In2ZnN (Cmcm) | DFT-r2SCAN | formation energy: 0.23 eV per atom
Cs2SnCl2At2 (I4/mmm) | DFT-PBEsol | formation energy: -1.40 eV per atom
Ba2TiMnSe6 (P-3m1) | LAK | formation energy: -1.44 eV per atom
MgHg2Zn2Te5 (I-4m2) | DFT-r2SCAN | formation energy: -0.50 eV per atom